Calculated properties

- the aqueous cleavage of the Si-H bond of Si(OH)-H on an edge of a ten-atom cage cut from silicon and capped with H, as on a (100) face (a cluster model of silicon) by water, 3 further explicit waters, in pure water, associative path: ωB97M-V/SMD//B3LYP-D4 (remark: this method missed its lab check) electronic energy of the entrance-channel complex relative to the separated-reactant asymptote -37.3 kJ mol⁻¹, ΔE_elec of TS1 (Si–O formation, 2 H transfers) vs. separated reactants 42.8 kJ mol⁻¹, Eel(adduct intermediate) − Eel(separated reactants) 32.1 kJ mol⁻¹, electronic energy of the second transition state relative to the separated reactants (Si-H breaks and 2 H transfers) 60.4 kJ/mol, electronic energy of the exit-channel complex relative to the separated-reactant asymptote -88.2 kJ mol⁻¹
- aqueous oxidation of the Si-Si bond of Si(OSiH3)3-SiH3 (a cluster model of silicon under its native oxide) by peracetic acid, with 3 extra water molecules treated explicitly, 1 mol L⁻¹ etchant, oxidation via a multistep mechanism: ωB97M-V/SMD//B3LYP-D4 (remark: this method missed its lab check) electronic energy of the entrance-channel complex relative to the separated-reactant asymptote -42.4 kJ mol⁻¹, electronic energy of TS1 (Si–O bond formation and H transfer) relative to the separated reactants 7.3 kJ mol⁻¹, Eel(adduct intermediate) − Eel(separated reactants) -1.4 kJ mol⁻¹, electronic energy of the second transition state relative to the separated reactants (Si-O forms, Si-Si breaks, O-O breaks and 2 H transfers) 16.6 kJ/mol, electronic energy of the exit-channel complex relative to the separated-reactant asymptote -596.8 kJ mol⁻¹
- aqueous cleavage of the Zn-O bond of Zn(OH)(H2O)2-OZn(OH)(H2O)2 (a cluster model of an oxide of In, Ga, Zn or Sn, such as IGZO or ITO) by HF with H3O⁺, reactants plus 3 explicit H2O, preformed etchant complex conc. 1 M, incoming group attaches to the metal first: ωB97M-V/SMD//B3LYP-D4 (remark: this method missed its lab check; includes the metal's uptake of water; the metal may hold too few waters; forms with a further bridge, which can be much lower, were left out) electronic energy of the entrance-channel complex relative to the separated-reactant asymptote -182.0 kJ mol⁻¹, electronic energy of the first saddle point (Zn–F bond formation) measured from the separated reactants -175.5 kJ mol⁻¹, electronic energy of the pre-cleavage intermediate bearing a new non-water ligand on the metal, referenced to the free reactants -187.5 kJ mol⁻¹, ΔE(TS2, Zn–O cleavage) relative to separated reactants -156.2 kJ mol⁻¹, electronic energy of the exit-channel complex relative to the separated-reactant asymptote -170.2 kJ mol⁻¹
- aqueous-phase hydrolysis of the In-N linkage by water in the In(OH)2(H2O)-NH2 cluster representing InN, model with 3 extra explicit waters, bond hydrolysis in pure water: ωB97M-V/SMD//B3LYP-D4 (remark: this method missed its lab check; includes the metal's uptake of water; the metal may hold too few waters) electronic energy of the entrance-channel complex relative to the separated-reactant asymptote -67.5 kJ mol⁻¹, transition-state electronic energy for In–N bond cleavage relative to separated reactants -13.6 kJ mol⁻¹, electronic energy of the exit-channel complex relative to the separated-reactant asymptote -41.4 kJ mol⁻¹